First-principles data

At the r²SCAN level, K5Mo4SbO16 (P1, No. 1) (no spin) shows a calculated direct band gap of 3.53 eV.
According to r²SCAN, a Zn2Ga2S5(01-1) slab (P1, No. 1) has a surface formation energy of 0.6 J m-2.
According to r²SCAN, Fe2Ga (I4/mmm, No. 139) has a V/N of 12 Å³/atom.
According to r²SCAN, Ca3FeO4 (Cm, No. 8) has a calculated band gap of 0.8 eV.
According to r²SCAN, Ba9Sc2Hf6O23F2 (I4/mmm, No. 139) has a calculated density of 7.40 g/cm^3, an energy above the convex hull of competing phases of 0 meV atom⁻¹ and a cohesive energy of the solid of 6.79 eV atom⁻¹.
According to the study of adsorption in HSE06+D4 (starting from r²SCAN's structures), a TiNi3Al2(01-12) slab (P-3m1, No. 164) has a hydrogen adsorption energy E_ads at the HSE06-D4 level of -1.11 eV, a nitrogen adsorption energy E_ads at the HSE06-D4 level of -2.11 eV and a hydrogen adsorption energy minus nitrogen adsorption energy using HSE06 with the D4 dispersion correction of 1.01 eV.
According to r²SCAN, Cs2SiTe3 (C2/m, No. 12) has a net magnetic moment μ of 0.0 μB per atom.
According to r²SCAN+rVV10, LiNiIn2 (Fm-3m) has a calculated density of 7.75 g/cm^3, an energy above the convex hull of competing phases of 15 meV atom⁻¹, a cohesive energy of the solid of 3.23 eV atom⁻¹ and an electronic density of states at the Fermi level N(EF) of 0.24 per eV per atom.
According to r²SCAN, Na12B3N7 (P1, No. 1) has a shear elastic modulus of 20 GPa and a modulus of elasticity in tension of 52 GPa.
At the r²SCAN level, AgScInO3(OH) (P2_1/m, No. 11) shows a calculated density of 5.52 g/cm^3, an energy above the convex hull of competing phases of 49 meV atom⁻¹ and a cohesive energy of the solid of 4.86 eV atom⁻¹.
At the r²SCAN+U level, rhodonite (MnSiO3) (P-1) (remark: the magnetic order is undecided) shows a net magnetic moment μ of 0.2 μB per atom.
According to r²SCAN, a Zr2WC3(131) slab (C2/m, No. 12) has a surface formation energy of 1.5 J m-2.
At the r²SCAN level, Zr6O (P-31m, No. 162) shows a calculated density of 6.53 g/cm^3, an energy above the convex hull of competing phases of 15 meV atom⁻¹, a cohesive energy of the solid of 6.14 eV atom⁻¹ and an electronic density of states at the Fermi level N(EF) of 0.57 per eV per atom.
According to r²SCAN, InGa2AlO6 (C2/c, No. 15) has a calculated direct band gap of 2.79 eV.
According to r²SCAN+U+rVV10, NaNi2AlO6 (Pmm2, No. 25) has an incompressibility of 72 GPa.
At the HSE06+D3 level, AgMgCdAlTe4 (I-4, No. 82) shows a calculated band gap of 2.2 eV.
According to r²SCAN, LuZrN2 (Pmma) has a calculated density of 9.72 g/cm^3, an energy above the convex hull of competing phases of 14 meV atom⁻¹, a cohesive energy of the solid of 6.91 eV atom⁻¹ and an electronic density of states at the Fermi level N(EF) of 0.21 per eV per atom.
At the DD-r²SCANH level, samarium oxybromide (SmOBr) (P4/nmm, No. 129) (remark: 4f levels left out) shows a calculated band gap of 6.8 eV.
At the r²SCAN level, sulfur trioxide (SO3) (P2_12_12_1, No. 19) shows an incompressibility of 9 GPa.
According to HSE, LiY8Cu3P4O8 (P6_3mc, No. 186) has a calculated band gap of 1.2 eV.
At the r²SCAN+rVV10 level, Tb6YTe8 (Fm-3m, No. 225) (remark: 4f levels left out) shows a calculated band gap of 0.0 eV.
According to r²SCAN+D4, Cd2SbBr2 (P2_1, No. 4) has a net magnetic moment μ of 0.0 μB per atom.
According to r²SCAN, a D024 ThPd3(0001) slab has a surface formation energy of 1.3 J m-2.
At the r²SCAN level, La9Si6O26 (P3, No. 143) (remark: the magnetic order is undecided) shows a net magnetic moment μ of 0.0 μB per atom.